First-principles data

[r2SCAN meta-GGA] amorphous InGaZnO4 of low density (5.53 g/cm³), In atom (bonded to 6 O at 2.11 to 2.31 Å), defect-free, quenched sample 3 (remark: such values missed their lab check, which had only other elements; a learned potential made the glass): ¹¹⁵In quadrupole coupling C_Q (eQV_zz/h) = 131 MHz, quadrupole asymmetry parameter η = 0.21